HSE06 (on a learned potential's structures, which DFT didn't relax again where its forces were small, with any size correction from that potential's own relaxations, and in HSE06's lattice) run on NiSnF4 [C2/c], ion: F, by: vacancy, directions: 1 finished: migration barrier for F by vacancies along the easiest path, by HSE06 = 0.511 eV
HSE06 (on a learned potential's structures, which DFT didn't relax again where its forces were small, with any size correction from that potential's own relaxations, and in HSE06's lattice) run on strontium copper fluoride SrCuF4 [I4/mcm] finished: migration barrier for F by vacancies along the easiest path, by HSE06 = 0.238 eV
a search for hops corrected in HSE06 (with a learned potential, which alone relaxed some or all structures) run on barium magnesium fluoride BaMg2F6 [Pnma], ion: F, by: vacancy, directions: 1 (remark: here with no correction for the supercell's size) finished: migration barrier for F by vacancies along the easiest path, by HSE06 = 0.765 eV
HSE06 (on a learned potential's structures, which DFT didn't relax again where its forces were small, with any size correction from that potential's own relaxations, and in HSE06's lattice) run on sodium copper fluoride Na2CuF4 [P21/c] finished: migration barrier for F by vacancies along the easiest path, by HSE06 = 0.368 eV
a search for hops corrected in HSE06 (with a learned potential, which alone relaxed some or all structures) run on rubidium chromium fluoride RbCrF4 [P4/mbm] (remark: here with no correction for the supercell's size) finished: migration barrier for F by vacancies along the easiest path, by HSE06 = 0.471 eV
HSE06 (on a learned potential's structures, which DFT didn't relax again where its forces were small, with any size correction from that potential's own relaxations, and in HSE06's lattice) run on thallium iron fluoride TlFeF6 [R-3] finished: migration barrier for F by vacancies along the easiest path, by HSE06 = 0.465 eV
a search for hops corrected in HSE06 (with a learned potential, which alone relaxed some or all structures) run on zinc manganese fluoride ZnMnF6 [R-3], ion: F, by: vacancy, directions: 1 (remark: here with no correction for the supercell's size) finished: migration barrier for F by vacancies along the easiest path, by HSE06 = 1.028 eV